First-principles data

Compound  Case  Theory  Remark  C_Q (e²qQ/h) of ¹⁷O [MHz]  η (EFG)
amorphous In-Ga-Zn oxide (In:Ga:Zn = 10:1:1)  O atom (bonded to 2 In and 1 Ga at 1.89 to 2.12 Å), defect-free, quenched sample 7  r²SCAN  such values missed their lab check; a learned potential made the glass  4.08  0.32